{"formula": "In4SbTe3", "sg": "I4/mmm", "xc": "DFT (r2SCAN)", "average surface energy γ_avg of the Wulff particle [J m-2]": 0.26, "Wulff shape flatness": 1, "elongation of the crystal's equilibrium form": 1.04, "formation energy of a 5 nm nanoparticle [eV atom⁻¹]": -0.265}
{"formula": "Al1 N1 Zr3", "sg": "Cmcm, orthorhombic", "xc": "DFT-PBEsol", "average surface energy γ_avg of the Wulff particle [J m-2]": 2.039, "Wulff area fraction of the main facet family [%]": 26, "Wulff shape flatness": 1.07, "elongation of the crystal's equilibrium form": 1.02, "sphericity of the Wulff shape": 0.95, "formation energy of a 5 nm nanoparticle [eV atom⁻¹]": -0.796}
{"formula": "Rb2 Te6 Zr3", "sg": "C2/m, monoclinic", "xc": "r2SCAN+rVV10", "average surface energy γ_avg of the Wulff particle [J m-2]": 0.41, "Wulff area fraction of the main facet family [%]": 25, "Wulff shape flatness": 1.01, "elongation of the crystal's equilibrium form": 1.03, "sphericity of the Wulff shape": 0.92, "formation energy of a 5 nm nanoparticle [eV atom⁻¹]": -1.059}
{"formula": "C1 N1 Zr4", "sg": "C2/m, monoclinic", "xc": "DFT (r2SCAN)", "average surface energy γ_avg of the Wulff particle [J m-2]": 1.71, "Wulff shape flatness": 1.131, "elongation of the crystal's equilibrium form": 1.04, "sphericity of the Wulff shape": 0.89, "formation energy of a 5 nm nanoparticle [eV atom⁻¹]": -0.780}